Y_i in a-SiOCN:H (11% H) (most stable site in each amorphous cell, cell-averaged) was studied in DD-PBE0 on r2SCAN geometries (remark: not checked against measurements; the glass is a bond-switching model), where its charge-state transition level (+3/+1) referenced to the VBM equals 2.70 eV. A Sc–H defect pair (Sc_Hf–H_i) in monoclinic hafnia (P21/c, no. 14) (charge-state-specific ground-state geometry) was studied in HSE06 (remark: the pair may not be bound; not checked against measurements), where its charge-state transition level (0/-2) referenced to the VBM equals 4.37 eV, its ∂(ε(0/-2) − E_VBM)/∂P equals 14 meV/GPa and its pressure coefficient of the (0/-2) transition level relative to the conduction band, as depth below the CBM equals -13 meV/GPa. Within r2SCAN, B on C's site next to S on C's site in 4H-SiC (P63mc) (in its lowest form at each charge) (remark: not checked against measurements) is found to have a charge-state transition level (0/-1) referenced to the VBM of 2.57 eV, a ∂(ε(0/-1) − E_VBM)/∂P of 6 meV/GPa and a pressure coefficient of the (0/-1) transition level relative to the conduction band, as depth below the CBM of -4 meV/GPa. Within HSEsol, Ca on Ga's site next to Si on Ga's site in wurtzite GaN (P63mc) (in its lowest form at each charge) (remark: not checked against measurements) is found to have a charge-state transition level (+1/0) referenced to the VBM of 0.17 eV, a ∂(ε(+1/0) − E_VBM)/∂P of -3 meV/GPa and a pressure coefficient of the (+1/0) transition level relative to the conduction band, as depth below the CBM of 39 meV/GPa. Within DD-RSH-CAM, a Bi atom occupying a Si lattice site (BiSi) in Si2CN4 (silicon carbodiimide nitride) (Aea2, no. 41) (remark: spin-orbit coupling matters here, and is left out; the carriers may be the host's own; a charge may not be stable; this method missed its lab check) is found to have a charge-state transition level (+1/0) referenced to the VBM of 1.72 eV, a charge-state transition level (+1/0) under the CBM of 5.74 eV, a charge-state transition level (-1/-2) referenced to the VBM of 6.11 eV, a charge-state transition level (-1/-2) under the CBM of 1.35 eV, a charge-state transition level (-2/-3) referenced to the VBM of 6.77 eV and a charge-state transition level (-2/-3) under the CBM of 0.69 eV. Within G0W0 from r2SCAN + r2SCAN relaxation energies, an Au atom occupying a Nb lattice site (AuNb) in ζ-niobium(V) oxide (remark: spin-orbit coupling matters here, and is left out; less sure for a partly filled d or f shell; the host's gap is unsure; not converged with the cell's size; not checked against measurements) is found to have a charge-state transition level (+3/0) referenced to the VBM of 0.93 eV and a charge-state transition level (0/-2) referenced to the VBM of 2.00 eV. A Ge–Zr defect pair (GeAl–ZrAl) in corundum (aluminum oxide) (charge-state-specific ground-state geometry) was studied in HSE06 (remark: not checked against measurements), where its charge-state transition level (-1/-2) referenced to the VBM equals 6.89 eV, its ∂(ε(-1/-2) − E_VBM)/∂P equals 31 meV/GPa and its pressure coefficient of the (-1/-2) transition level relative to the conduction band, as depth below the CBM equals 20 meV/GPa. A S–S defect pair (SSi–SSi) in diamond cubic silicon (charge-state-specific ground-state geometry) was studied in DD-r2SCAN, where its charge-state transition level (+2/+1) referenced to the VBM equals 0.69 eV, its ∂(ε(+2/+1) − E_VBM)/∂P equals -8 meV/GPa and its pressure coefficient of the (+2/+1) transition level relative to the conduction band, as depth below the CBM equals -9 meV/GPa. An Au atom occupying a Zn lattice site (AuZn) in zinc-blende ZnSe (F-43m, no. 216) (total magnetization (μB): 1 for q = 0, 0 for q = -1) was studied in HSE06, where its charge-state transition level (0/-1) referenced to the VBM equals 0.70 eV and its charge-state transition level (0/-1) under the CBM equals 1.72 eV. Experiment gives ZnSe (F-43m) a defect level above the valence band of 550 meV (for Au, acceptor, approximate value, photoluminescence) and a defect level above the valence band of 550 meV (for Au, acceptor). Within r2SCAN+rVV10 on r2SCAN geometries, interstitial Rh in amorphous TeO2 (most stable site in each amorphous cell, cell-averaged) (remark: not checked against measurements; a learned potential made the glass) is found to have a charge-state transition level (+3/+1) referenced to the VBM of 1.18 eV and a charge-state transition level (+1/-1) referenced to the VBM of 1.57 eV. A Ge atom occupying an As lattice site (GeAs) in Al8 As7 Sb1 (F-43m, no. 216) (ordered alloy, 24g Wyckoff site, 4-fold Al coordination, average bond length 2.47 Å) was studied in r2SCAN with HSE06 band edges (remark: this method missed its lab check), where its charge-state transition level (0/-1) referenced to the VBM equals 0.29 eV and its charge-state transition level (0/-1) under the CBM equals 1.36 eV. An Er atom occupying an Al lattice site (ErAl) in Al7 Ga1 N8 (Cm, no. 8) (alloy with ordered site occupancy, 2a crystallographic site with 4 adjacent nitrogen atoms, 1.90 Å away on average) was studied in DD-RSH-CAM (remark: 4f levels left out), where its charge-state transition level (+1/0) referenced to the VBM equals 0.71 eV and its charge-state transition level (+1/0) under the CBM equals 5.28 eV.